Q: What does r2SCANh give for Sn1 Te2 Zn1 in P-6m2?
A: The calculated direct band gap is 1.599 eV.

Task: estimate the PBEsol result for wurtzite GaSb in P63mc.
Answer: elastic stiffness constant C44 24.24 GPa, Voigt-Reuss-Hill Poisson ratio ν_VRH 0.253, estimated Vickers hardness (empirical correlation) 4.542 GPa, longitudinal wave velocity of the polycrystalline aggregate 4.042 km/s, shear sound speed (polycrystalline) 2.323 km/s and θD from the mean sound velocity 251.4 K
Experimentally, GaSb (F-43m) has a Knoop hardness of 450 kgf/mm² (25 g load, orientation-dependent), a longitudinal speed of sound of 4.3 km/s, a transverse speed of sound of 2.52 km/s and a Debye temperature of 266 K (referred to 0 K). Experimentally, GaSb (sphalerite, F-43m) has a Poisson's ratio of 0.3.